Calculated properties

1. InGeSe in R-3m: r2SCAN+rVV10 mean on site force constant (In) 133 N/m, mean on site force constant (Ge) 174 N/m, mean on site force constant (Se) 114 N/m
2. La2BiNiO6 in P21/c: r2SCAN+U mean on site force constant (La) 157 N/m, mean on site force constant (Bi) 290 N/m, mean on site force constant (Ni) 166 N/m, mean on site force constant (O) 110 N/m
3. C-type Ho<sub>2</sub>O<sub>3</sub>: r²SCAN mean on site force constant (Ho) 261 N/m, mean on site force constant (O) 175 N/m
4. LaBiO<sub>3</sub> in Pnma, #62: r²SCAN mean on site force constant (La) 159 N/m, mean on site force constant (Bi) 251 N/m, mean on site force constant (O) 116 N/m
5. CrSnSbO<sub>6</sub> in P4<sub>2</sub>nm, #102: r2SCAN+U mean on site force constant (Cr) 356 N/m, mean on site force constant (Sn) 432 N/m, mean on site force constant (Sb) 567 N/m, mean on site force constant (O) 256 N/m
6. Sr<sub>2</sub>TmTaO<sub>6</sub> in P2<sub>1</sub>/c, #14: r²SCAN mean on site force constant (Sr) 107 N/m, mean on site force constant (Tm) 278 N/m, mean on site force constant (Ta) 482 N/m, mean on site force constant (O) 183 N/m
7. NiPdF<sub>6</sub> in R-3, #148: r2SCAN+U mean on site force constant (Ni) 220 N/m, mean on site force constant (Pd) 742 N/m, mean on site force constant (F) 157 N/m
8. BaSrBi2O6 in P21: r²SCAN mean on site force constant (Ba) 90 N/m, mean on site force constant (Sr) 95 N/m, mean on site force constant (Bi) 301 N/m, mean on site force constant (O) 111 N/m